Simulation summary

Ba5P4 (space group Pnma) by r2SCAN+rVV10 → formation energy -1.29 eV per atom
SnPbO2 (space group Pmmn) by r2SCAN+rVV10 → formation energy -1.10 eV per atom
Ca2Zr2O5Cl2 (space group I4/mmm) by r2SCAN+rVV10 → formation energy -3.45 eV per atom
Ga5As3Se3 (space group Pmm2) by DFT (r2SCAN) → formation energy -0.56 eV per atom